Computed values

When an interstitial cadmium atom in NbC (space group Fm-3m) is calculated with DFT (r2SCAN) (remark: not checked against measurements; it pushes an atom of C off its site), the solution energy of Cd relative to bulk Cd is 10.24 eV. We ran HISS on indium on the hafnium site near the interface of a-HfO2 on a-InGaZn4O7 (d = 2.0 Å from interface 2 (a-HfO2 side), 8-coordinated by O, EF = EV of a-InGaZn4O7, reservoirs tetragonal In and hcp Hf) (remark: one site in one model; a hybrid's energy for a metal is a doubtful reference; not checked against measurements) and found that its formation energy of the defect with charge q = +1 is 6.42 eV. When an O atom (bonded to 2 In and 2 Zn at 1.93 to 2.22 Å) in amorphous In-Ga-Zn-O (In:Ga:Zn = 3:2:1) (melt-quench model no. 4, without defects) is calculated with HSE06 on r2SCAN geometries (remark: such values missed their lab check; a learned potential made the glass), the C_Q(¹⁷O) is 2.63 MHz. When an ordered monolayer of the amine C8H19N (R-NH2 → RNH2*, R = octyl) on pristine m-ZrO2(001) (molecular coverage 2.48 nm⁻², 2 per periodic cell) is calculated with optB88-vdW on rev-vdW-DF2 geometries (remark: this kind of calculation missed its lab check; such changes were mostly too negative; the surface may rebuild to a lower form; includes a rearrangement of the surface), the change in work function after coating, taken as the vacuum-level step with band bending neglected is -1.60 eV. When the reaction Br* + H* → HBr(g) (recombinative desorption) at two neighbouring top atoms (Si-Br and Si-H) on otherwise H-covered Si(111) (1.15 nm² cell) is calculated with r2SCAN+rVV10 (remark: the saddle covers only part of the step), the zero-point energy correction to the activation energy is -0.15 eV. We ran DFT (r2SCAN) on an O atom (bonded to 3 Ga; 2.74 Å from the defect) at an O vacancy (charge +2; the missing O was bonded to 2 Ga and 2 Zn; nearest metals Ga at 2.0 Å, Zn at 2.4 Å, Ga at 2.8 Å, Zn at 2.9 Å and Zn at 3.3 Å) in amorphous In-Ga-Zn-O (In:Ga:Zn = 1:4:1) (remark: not checked against measurements; a learned potential made the glass; without the cell's charged background, about 0.2 eV higher per unit of positive charge; with the core hole its sign may differ) and found that its ΔEB(O 1s, initial state) with respect to the pristine-film O average is 0.71 eV and its O 1s binding energy shift in the initial-state approximation, relative to the same atom without the defect is 0.37 eV. We ran DFT (r2SCAN) on a Zn atom (bonded to 4 O; to 5 O without the defect; 2.51 Å from the defect) at interstitial H (charge -1; as a hydroxyl; nearest metals Zn at 2.5 Å, In at 2.5 Å, Zn at 2.5 Å, In at 2.6 Å and Zn at 2.6 Å) in amorphous InGaZnO4 (cooled at 3 K/ps) (remark: such values missed their lab check; a learned potential made the glass; it may ionize in a larger cell; metals trap two of the electrons, and in HSE06 such forms are almost never as stable as charge +1; includes a lasting rearrangement of the glass) and found that its ⁶⁷Zn NQCC (C_Q) is -30.1 MHz and its quadrupole asymmetry parameter η is 0.44. When an O atom (bonded to 2 In and 2 Ga; 2.84 Å from the defect) at an O vacancy with one H 3.4 Å away (charge -1; as H on metal; the missing O was bonded to 3 In and 1 Ga; the metals nearest to the vacant site are In at 1.5 Å, In at 2.0 Å, Ga at 2.2 Å, In at 3.3 Å and Ga at 3.6 Å) in amorphous In-Ga oxide (In:Ga = 1:1) is calculated with DFT (r2SCAN) (remark: not checked against measurements; a learned potential made the glass; metals trap two of the electrons, and in HSE06 such forms are almost never as stable as charge +1; without the cell's charged background, about 0.2 eV higher per unit of positive charge; with the core hole its sign may differ), the ΔEB(O 1s, initial state) with respect to the pristine-film O average is 0.51 eV and the O 1s binding energy shift in the initial-state approximation, relative to the same atom without the defect is 0.20 eV. We ran RPBE//r2SCAN+rVV10 on the etch step Cl2(g) → Cl (on a further Ge) + Cl (on a further Si), with the surface's Si-Ge parted (the first reaction of Cl2 near the Si-Ge dimer bond of (*Ge)2(*GeH)SiH) on Si0.5Ge0.5(100)-(2×1), with one H on each dimer atom (near the site: one Ge atom starts bonded to H at 1.54, Si at 2.40, Si at 2.41, Si at 2.44 Å, 1.22 nm² cell) (remark: r2SCAN+rVV10 missed its lab check on barriers; another bond may react more easily; one random arrangement of the alloy) and found that its reaction barrier with respect to the adsorbed reactant is 0.34 eV, its saddle-point energy relative to the separated reactants is 0.43 eV, its reverse activation energy is 2.84 eV and its overall energy barrier (largest energy rise from any state to any later state) is 0.43 eV. When a single Mo adatom on Mn-substituted Al(111) (Mn in 1/4 of the top layer) is calculated with RPBE (remark: the same calculation in r2SCAN+rVV10 missed its lab check on metal adatoms; the adatom is metastable, as it's lower once it enters or rearranges the surface; the adatom is partly embedded, or the surface buckles under it; the added element's arrangement is assumed), the adsorption energy referenced to the isolated gas-phase atom (negative if bound) is -4.271 eV. When substitutional nitrogen on the oxygen site in bixbyite La2O3 is calculated with G₀W₀@r2SCAN + r2SCAN relaxation energies (remark: r2SCAN misplaces the host's 4f levels; a charge may not be stable; an unsure finite-size correction; the carriers may be the host's own; the host's gap may be too narrow; a doubtful quasiparticle; not converged with the cell's size; not checked against measurements), the charge-state transition level (+5/+4) referenced to the VBM is 0.05 eV. When the reaction chd* → cyclo[CH2CHCHCHCHCH]* + H* on Rh(111) precovered with 1.9 (Cp) per nm² (1.57 nm² cell, chd: 1,3-cyclohexadiene) is calculated with harmonic transition-state theory on rev-vdW-DF2 (remark: this method missed its lab check on clean surfaces' barriers; any barrier to entering the layer is left out; may be too fast, as any rise to the separated fragments isn't counted), the log10 of the reactive sticking coefficient at 300 °C, neglecting site blocking by the layer is 0.0.